Simulation summary

| crystal | symmetry | theory | result |
|---|---|---|---|
| Pu2Cl3F2 | C2/m | r²SCAN | site moments (Pu) 4.79 μB |
| TlCuPuBr5 | C2/c, No. 15 | r2SCAN+U | site moments (Cu) -0.03 μB; site moments (Pu) 4.84 μB |